First-principles data

Crystal  Symmetry  System  Theory  Remark  a_iso(¹¹B) [MHz]  ¹¹B anisotropic hyperfine constant b (A∥ = a + 2b) [MHz]
BN  F-43m  vacancy of N, charge +2, spin 1/2, about Td symmetry, nucleus: B with 4 N at 1.54 to 1.61 Å, 2.39 Å from the atom with the most spin, mean of 12 alike  HSE06  in a test radical the isotropic part was over 25% off the all-electron value  3.76  0.72